Simulation summary

rhombohedral CdO₄U / HSE06 hybrid DFT (remark: with a line 83% as strong at 701 cm⁻¹) / dominant Raman peak frequency from the HSE06 hybrid functional 526 cm^-1
bytízite (Cu₃SbSe₃) / HSE06+D3 (remark: with a line 79% as strong at 170 cm⁻¹) / dominant Raman peak frequency from the HSE06 hybrid functional 231 cm^-1
Cs₂F₅Sm (space group Pnma) / HSE06 hybrid DFT (remark: relaxed again to an a axis 6% longer than its try's, with a line 98% as strong at 143 cm⁻¹) / dominant Raman peak frequency from the HSE06 hybrid functional 450 cm^-1